[HSE06 (relaxed in HSE06) + transition-state theory with r²SCAN prefactors] low-density amorphous InGaZnO4 (mass density 4.75 g/cm³) containing an H_i defect, 168-atom sample no. 4 (remark: a learned potential made the glass; the activation energy is too high, to judge by measurements): trap-limited defect diffusivity at 100 °C as log10(D in cm²/s), E_F at the CBM, trapping in charge state -1 = -19.8, trap-limited defect diffusivity at 200 °C as log10(D in cm²/s), E_F at the CBM, trapping in charge state -1 = -15.9, trap-limited defect diffusivity at 300 °C as log10(D in cm²/s), E_F at the CBM, trapping in charge state -1 = -13.4, trap-limited defect diffusivity at 400 °C as log10(D in cm²/s), E_F at the CBM, trapping in charge state -1 = -11.7